compound  system  experiment  theory  remark  result
Im-3m Cr(110) on P-421m BaTe3(100)  -  -  r2SCAN+rVV10 with HSE06 band edges  this method failed a lab check: a barrier's change between two metals on one substrate  electron barrier 1.05 eV; hole barrier 0.33 eV
PtCoO2(0001) (R-3m)/CaF2(111) (Fm-3m) stack  -  -  r2SCAN+rVV10 with HSE06 band edges  this method failed a lab check: a barrier's change between two metals on one substrate  electron barrier 3.23 eV; hole barrier 6.26 eV
Ti2O(0001) (P-3m1)/YOF(0001) (R-3m) stack  -  -  r2SCAN+rVV10 with HSE06 band edges  this method failed a lab check: a barrier's change between two metals on one substrate  electron barrier 1.61 eV; hole barrier 5.05 eV
CdS(0001)–La3In interface  -  -  r2SCAN with HSE06 band edges  this method failed its lab check  electron barrier -0.42 eV; hole barrier 2.59 eV
GaN covered by a-La0.8Be0.2O1.4  -  -  r2SCAN with hybrid band edges  a learned potential made the glass; this method failed a lab check: barrier for electrons  electron barrier 1.641 eV
PtAl2 on InAlAs2(110)  -  -  r2SCAN with HSE06 band edges  this method failed its lab check  electron barrier 0.52 eV; hole barrier 0.84 eV
GaAs(001)–Be interface  -  Be on GaAs: Schottky barrier for electrons = 0.81 eV (single crystal, (110) face, n-type, clean surface, internal photoemission)  r2SCAN with HSE06 band edges  this method failed a lab check: a barrier's change between two contacts on one III–V crystal; this method failed a lab check: a barrier's change between two nitrides or other such compounds on Si or Ge  electron barrier 0.53 eV; hole barrier 0.70 eV
GaAs(110)–TaPd3 interface  -  -  r2SCAN with HSE06 band edges  this method failed its lab check  electron barrier 0.54 eV; hole barrier 0.69 eV
YSb(100) (Fm-3m)/B6P(10-11) (R-3m) stack  -  -  r2SCAN+rVV10 with HSE06 band edges  this method failed a lab check: a barrier's change between two metals on one substrate  electron barrier 1.03 eV; hole barrier 2.17 eV
NiGe(010) film on Ge(001) substrate, Ti on the Ni site at the interface  1.55×10¹⁴ per cm²  -  hybrid DFT (HSE06)  an idealized interface; the same calculation in r2SCAN failed its lab check  electron barrier 0.64 eV; hole barrier 0.11 eV
Si(110)–ErSi interface, with interfacial In  -  -  r2SCAN with HSE06 band edges  this method failed its lab check; 4f levels left out  electron barrier 0.55 eV; hole barrier 0.57 eV
substitutional Ga on the Ge/Si site at the Ti5Si3(0001)/Si0.5Ge0.5(111) interface  1.88×10¹⁴ per cm²  -  DFT (r2SCAN)  another sort of site lies lower; an idealized interface; this method failed its lab check  electron barrier 0.54 eV; hole barrier 0.06 eV
c-BN(001)–ScAu interface  -  -  r2SCAN with HSE06 band edges  this method failed its lab check  electron barrier 3.16 eV; hole barrier 2.62 eV
amorphous Si0.8Sn0.2O2 on 4H-SiC  -  -  r2SCAN with hybrid band edges  a learned potential made the glass; this method failed a lab check: barrier for electrons  electron barrier 0.933 eV
Pd on ZnO(0001)  -  Pd on ZnO: Schottky barrier for electrons = 0.701 eV (film, I-V characteristics)  r2SCAN with HSE06 band edges  this method failed its lab check  electron barrier 0.59 eV; hole barrier 1.91 eV
1L-GaSe/TaSe2  -  -  r2SCAN+rVV10 with HSE06 band edges  this method failed a lab check: a barrier's change between two contacts, against spectra  electron barrier 2.055 eV; hole barrier 0.932 eV
As impurity on the Si site at the Ag(111)/Si(111) interface  1.95×10¹⁴ per cm²  -  hybrid DFT (HSE06)  an idealized interface; the same calculation in r2SCAN failed its lab check  electron barrier 0.72 eV; hole barrier 0.43 eV
InP(001)–C49-TiSi2 interface  -  -  r2SCAN with HSE06 band edges  this method failed a lab check: a barrier's change between two contacts on one III–V crystal; this method failed a lab check: a barrier's change between two nitrides or other such compounds on Si or Ge  electron barrier 0.28 eV; hole barrier 1.05 eV
C-doped Er3Si5(11-21)/Si(001) interface (C on Si site)  1.69×10¹⁴ per cm²  -  DFT (r2SCAN)  another sort of site lies lower; a nearly equal site gives another shift; an idealized interface; this method failed its lab check  electron barrier 0.49 eV; hole barrier 0.29 eV
GaAs(001)–TiAl interface  -  -  r2SCAN with HSE06 band edges  this method failed a lab check: a barrier's change between two contacts on one III–V crystal; this method failed a lab check: a barrier's change between two nitrides or other such compounds on Si or Ge  electron barrier 0.30 eV; hole barrier 0.93 eV
Ge(111)–TiB interface  -  -  r2SCAN with HSE06 band edges  this method failed its lab check  electron barrier 0.49 eV; hole barrier 0.17 eV
NiSi(011) (Pnma)/AgScSe2(10-10) (P-3m1) stack  -  -  r2SCAN+rVV10 with HSE06 band edges  this method failed a lab check: a barrier's change between two metals on one substrate  electron barrier 0.82 eV; hole barrier 0.53 eV
Si(111)–IrSi interface, with interfacial Y  -  -  r2SCAN with HSE06 band edges  this method failed its lab check  electron barrier 0.41 eV; hole barrier 0.71 eV
Ta4AlC3(0001) (P6_3/mmc)/BP(111)B (F-43m) stack  -  -  r2SCAN+rVV10 with HSE06 band edges  this method failed a lab check: a barrier's change between two metals on one substrate  electron barrier 1.07 eV; hole barrier 0.88 eV